Simulation summary

formula & symmetry & system & theory & remark & result \\
\hline
RhS$_4$ & P2$_1$/c & - & r²SCAN+rVV10 & - & formation energy -0.30 eV per atom \\
ScFeSi & Pnma & (001) surface, ending in half a plane of Si over half a plane of Fe, half a plane of Fe, half a plane of Si and Sc & r2SCAN & - & work function Φ 4.03 eV \\
V$_4$Sc$_2$O$_9$ & P2/c & (010) slab, terminated by 3 O, with 4 O beneath & r²SCAN+U & - & E$_{SS}$ − E$_V$ (filled surface states) 0.61 eV; mean tensile surface stress (τ$_{11}$ + τ$_{22}$)/2 0.9 N/m \\
K$_2$NaN$_3$H$_6$ & P4$_2$/m & (100) slab, terminated by half a layer of K, with 2 H beneath, from the bulk band edges & r2SCAN & - & ionization potential (IP) 2.87 eV \\
Cr$_4$CoNiS$_8$ & F$\bar{4}$3m & (100) slab, Ni-terminated, with Cr$_2$S$_4$ beneath, from the bulk band edges & r2SCAN & - & conduction band minimum below the vacuum level 5.18 eV \\
cuprite (Cu$_2$O) & - & (Mg$_{\mathrm{Cu}}$–N$_{\mathrm{O}}$) defect complex & r2SCAN & Mg_Cu–N_O(0) has rearranged away from the named sites & pair binding energy (energy released on pairing) for Mg$_{\mathrm{Cu}}^{+}$ + N$_{\mathrm{O}}^{-}$ -> (Mg$_{\mathrm{Cu}}$-N$_{\mathrm{O}}$)$^{0}$ 1.02 eV \\
W$_3$In$_2$O$_{12}$ & Pbcn & (100) slab, O-terminated, with O and WO beneath, from the bulk band edges & r2SCAN & - & conduction band minimum below the vacuum level 3.74 eV \\
Y3AgO6 & P-1 & (01-1) surface, ending in half a plane of AgO2 over Y, from the bulk band edges & r2SCAN & - & conduction band minimum below the vacuum level 4.61 eV \\
Cd2ZnTe2Se & Cmc21 & Se on Te's site, in the growth that favours it most & r²SCAN+rVV10 with HSE06 band edges & - & defect formation energy at mid-gap 0.02 eV \\
ZnRb$_2$I$_4$ & P2$_1$/m & (001) slab, Rb-terminated, with I beneath, from the bulk band edges & r²SCAN+rVV10 & - & conduction band minimum below the vacuum level 1.79 eV \\
GaAgTe$_2$ & P$\bar{4}$m2 & (001) slab, terminated by half a layer of Ag, with Te beneath & r²SCAN+rVV10 & - & mean tensile surface stress (τ$_{11}$ + τ$_{22}$)/2 -0.1 N/m \\
ordered CuIn$_{0.5}$Ga$_{0.5}$S$_2$ & I$\bar{4}$ & (110) slab, CuInS$_2$-terminated, with S beneath, from the bulk band edges & HSE06 & - & conduction band minimum below the vacuum level 4.21 eV \\
tetradymite (Bi$_2$Te$_2$S) & R$\bar{3}$m & V$_{\mathrm{Te}}$ & r²SCAN+rVV10 with HSE06 band edges & further charges may be stable & ZPL for capture of a valence-band hole (initial charge state 0) 0.42 eV; relaxation energy for hole capture in charge state 0 0.39 eV; avg. phonon energy (h⁺ capture at q = 0) 7 meV; lower bound on the HR factor for hole capture at charge 0 58.3; classical barrier ΔE$_b$ for non-radiative hole capture in the 0 charge state 0.00 eV \\
VMnBiO$_5$ & P$\bar{1}$ & (113) slab, terminated by Bi0.5O (out of VMnBiO5), with half a layer of VMnBiO5, Bi0.5MnVO4 (out of VMnBiO5) and VMnBiO5 beneath & r²SCAN+U & - & outward relaxation of surface Bi atoms relative to the slab center -0.69 Å \\
SnBeAg$_2$Se$_4$ & I$\bar{4}$2m & Sb$_{\mathrm{Sn}}$ & r²SCAN+rVV10 with HSE06 band edges & further charges may be stable & unpaired-spin count for q = 0 1; unpaired-spin count for q = -1 0.00 \\
AgLa$_2$P$_2$O & C2/m & (40$\bar{3}$) slab, P-terminated, with O beneath, from the bulk band edges & HSE06 & - & ionization potential (IP) 3.88 eV \\
Cs2AgSbCl6 double perovskite & Fm-3m & (110) surface, ending in half a plane of Cl over Cs2AgSbCl2, from the bulk band edges & HSE06 & - & conduction band minimum below the vacuum level 3.97 eV \\
NiCuSbS$_3$ & P2$_1$2$_1$2$_1$ & S$_{\mathrm{i}}$, under the most favorable growth conditions for the defect & r²SCAN with HSE06 band edges & further charges may be stable & defect formation energy at mid-gap 2.10 eV \\
MnK$_2$F$_6$ & P6$_3$mc & (11$\bar{2}$0) slab, terminated by 2 F, with K$_2$MnF$_2$ beneath & r²SCAN+U & - & γ$_{surf}$ 0.29 J/m² \\
Ag2ThI8 & C2/m & - & HSE06 & - & calculated E$_g$ (1L) 2.47 eV \\
catamarcaite (Cu$_6$GeWS$_8$) & - & (10$\bar{1}$0) slab, terminated by half a layer of Cu$_4$S$_4$, with CuWS$_2$ beneath & r2SCAN & - & outward relaxation of surface S atoms relative to the slab center 0.06 Å; outward relaxation of surface Cu atoms relative to the slab center -0.42 Å \\
Ni$_4$Sr$_3$Ge$_4$ & Immm & (010) slab, Ni4Sr3Ge4-terminated, with Ni4Sr3Ge4 beneath & r2SCAN & - & mean tensile surface stress (τ$_{11}$ + τ$_{22}$)/2 0.6 N/m \\
(Cu$_x$P$_{1-x}$)$_2$O (x = 0.75) & Pn$\bar{3}$m & random alloy & r2SCAN & The cell didn't keep the structure that is given, since its atoms moved up to 2.7 Å from their sites and it was strained by 6%, so its values are those of a distorted form & formation energy -0.49 eV per atom \\
Al$_6$Fe & Cmcm & dilute Si solute & r2SCAN & it replaces Al & enthalpy of solution at saturation 0.59 eV; volume change of the host lattice -3.5 Å³ per solute atom \\